Computed values

formula  space group  theory  result
BaCd  Pm-3m, No. 221  r2SCAN  flat-surface solar absorptance 38 %; localised surface plasmon Q factor (−ε_1/ε_2) for 555 nm light 0.48; reflectance R at λ = 555 nm 58 %; daylight transmittance at a film thickness of 10 nm 34 %; reflectance contrast between polarisations at 555 nm 0 points; intermediate-to-maximum principal plasma frequency ratio 1
CaPt2Ga7  I4/mmm, No. 139  r2SCAN  flat-surface solar absorptance 31 %; localised surface plasmon Q factor (−ε_1/ε_2) for 633 nm light 0.49; reflectance R at λ = 633 nm 65 %; daylight transmittance at a film thickness of 10 nm 21 %
Mg2In  I4_1/amd, No. 141  r2SCAN  flat-surface solar absorptance 16 %; localised surface plasmon Q factor (−ε_1/ε_2) for 300 nm light 3.99; reflectance R at λ = 300 nm 86 %; daylight transmittance at a film thickness of 10 nm 16 %
Pd3Ag5Cd8  Pmm2, No. 25  r2SCAN  flat-surface solar absorptance 18 %; localised surface plasmon Q factor (−ε_1/ε_2) for 633 nm light 3.24; reflectance R at λ = 633 nm 86 %; daylight transmittance at a film thickness of 10 nm 54 %; reflectance contrast between polarisations at 633 nm 18 points; intermediate-to-maximum principal plasma frequency ratio 0.91
Hg3O  P-1  r²SCAN+rVV10  flat-surface solar absorptance 47 %; localised surface plasmon Q factor (−ε_1/ε_2) for 633 nm light 0.01; reflectance R at λ = 633 nm 56 %; daylight transmittance at a film thickness of 10 nm 20 %; reflectance contrast between polarisations at 633 nm 30 points; intermediate-to-maximum principal plasma frequency ratio 0.72
NiAs-type PtSb  -  r2SCAN  flat-surface solar absorptance 29 %; localised surface plasmon Q factor (−ε_1/ε_2) for 633 nm light 0.79; reflectance R at λ = 633 nm 70 %; daylight transmittance at a film thickness of 10 nm 25 %
LuNiGa4  Cmcm, No. 63  r2SCAN  flat-surface solar absorptance 35 %; localised surface plasmon Q factor (−ε_1/ε_2) for 633 nm light 0.10; reflectance R at λ = 633 nm 62 %; daylight transmittance at a film thickness of 10 nm 15 %; reflectance contrast between polarisations at 633 nm 3 points; mean interband contribution to Im ε between 800 and 2500 nm 43.2
KCdTl  Imma, No. 74  r2SCAN  flat-surface solar absorptance 22 %; localised surface plasmon Q factor (−ε_1/ε_2) for 800 nm light 2.18; reflectance R at λ = 800 nm 84 %; daylight transmittance at a film thickness of 10 nm 47 %; reflectance contrast between polarisations at 800 nm 18 points; intermediate-to-maximum principal plasma frequency ratio 0.80
RhIrP  F-43m, No. 216  r2SCAN  flat-surface solar absorptance 38 %; localised surface plasmon Q factor (−ε_1/ε_2) for 800 nm light 0.69; reflectance R at λ = 800 nm 61 %; daylight transmittance at a film thickness of 10 nm 29 %; reflectance contrast between polarisations at 800 nm 0 points; intermediate-to-maximum principal plasma frequency ratio 1
LuIrC  P4_2/mmc, No. 131  r²SCAN+rVV10  flat-surface solar absorptance 45 %; localised surface plasmon Q factor (−ε_1/ε_2) for 633 nm light 0.00; reflectance R at λ = 633 nm 48 %; reflectance contrast between polarisations at 633 nm 13 points
Ca4Ga2N3H  P4mm  r²SCAN+rVV10  flat-surface solar absorptance 58 %; localised surface plasmon Q factor (−ε_1/ε_2) for 633 nm light 0.00; reflectance R at λ = 633 nm 26 %; daylight transmittance at a film thickness of 10 nm 66 %; reflectance contrast between polarisations at 633 nm 9 points
CaIn7Ga  Fmm2, No. 42  r2SCAN  flat-surface solar absorptance 14 %; localised surface plasmon Q factor (−ε_1/ε_2) for 633 nm light 1.86; reflectance R at λ = 633 nm 85 %; daylight transmittance at a film thickness of 10 nm 17 %; reflectance contrast between polarisations at 633 nm 6 points; mean interband contribution to Im ε between 800 and 2500 nm 79.3
Y2MgNi2  P4/mbm, No. 127  r2SCAN  flat-surface solar absorptance 35 %; localised surface plasmon Q factor (−ε_1/ε_2) for 250 nm light 0.63; reflectance R at λ = 250 nm 46 %; daylight transmittance at a film thickness of 10 nm 27 %
Ca2MgAl3  R-3m, No. 166  r2SCAN  flat-surface solar absorptance 33 %; localised surface plasmon Q factor (−ε_1/ε_2) for 300 nm light 0.79; reflectance R at λ = 300 nm 59 %; daylight transmittance at a film thickness of 10 nm 28 %
Li3HgSe  P4/nmm, No. 129  r²SCAN+rVV10  flat-surface solar absorptance 59 %; localised surface plasmon Q factor (−ε_1/ε_2) for 633 nm light 0.06; reflectance R at λ = 633 nm 45 %
Zr2CS MAX phase  -  r²SCAN+rVV10  flat-surface solar absorptance 46 %; localised surface plasmon Q factor (−ε_1/ε_2) for 1550 nm light 0.00; reflectance R at λ = 1550 nm 65 %; reflectance contrast between polarisations at 1550 nm 7 points
Li7Zn5Ge3  Fmm2, No. 42  r2SCAN  flat-surface solar absorptance 43 %; localised surface plasmon Q factor (−ε_1/ε_2) for 633 nm light 0.20; reflectance R at λ = 633 nm 37 %; daylight transmittance at a film thickness of 10 nm 55 %; reflectance contrast between polarisations at 633 nm 14 points; intermediate-to-maximum principal plasma frequency ratio 1
Y4Pt3  P4/mmm, No. 123  r2SCAN  flat-surface solar absorptance 39 %; localised surface plasmon Q factor (−ε_1/ε_2) for 633 nm light 0.86; reflectance R at λ = 633 nm 64 %; daylight transmittance at a film thickness of 10 nm 47 %
TiIr3B  Pm-3m, No. 221  r2SCAN  flat-surface solar absorptance 46 %; localised surface plasmon Q factor (−ε_1/ε_2) for 633 nm light 0.00; reflectance R at λ = 633 nm 52 %; daylight transmittance at a film thickness of 10 nm 14 %; reflectance contrast between polarisations at 633 nm 0 points; mean interband contribution to Im ε between 800 and 2500 nm 28.8
Hf2S  P6_3/mmc, No. 194  r2SCAN  flat-surface solar absorptance 48 %; localised surface plasmon Q factor (−ε_1/ε_2) for 633 nm light 0.00; reflectance R at λ = 633 nm 50 %; daylight transmittance at a film thickness of 10 nm 33 %; reflectance contrast between polarisations at 633 nm 4 points; mean interband contribution to Im ε between 800 and 2500 nm 26.1
SrTlIn  P63mc  r2SCAN  flat-surface solar absorptance 38 %; localised surface plasmon Q factor (−ε_1/ε_2) for 300 nm light 0.87; reflectance R at λ = 300 nm 58 %; daylight transmittance at a film thickness of 10 nm 15 %
LiCuGa  P6_3/mmc, No. 194  r2SCAN  flat-surface solar absorptance 21 %; localised surface plasmon Q factor (−ε_1/ε_2) for 250 nm light 1.10; reflectance R at λ = 250 nm 63 %; daylight transmittance at a film thickness of 10 nm 37 %; reflectance contrast between polarisations at 250 nm 8 points; intermediate-to-maximum principal plasma frequency ratio 0.91
BaTl4Pb4  I4/mmm  r²SCAN+rVV10  flat-surface solar absorptance 28 %; localised surface plasmon Q factor (−ε_1/ε_2) for 633 nm light 0.54; reflectance R at λ = 633 nm 71 %; daylight transmittance at a film thickness of 10 nm 15 %; reflectance contrast between polarisations at 633 nm 3 points; intermediate-to-maximum principal plasma frequency ratio 0.75
NiZn3  Fm-3m, No. 225  r2SCAN  flat-surface solar absorptance 32 %; localised surface plasmon Q factor (−ε_1/ε_2) for 633 nm light 0.31; reflectance R at λ = 633 nm 45 %; daylight transmittance at a film thickness of 10 nm 41 %; reflectance contrast between polarisations at 633 nm 0 points; mean interband contribution to Im ε between 800 and 2500 nm 4.8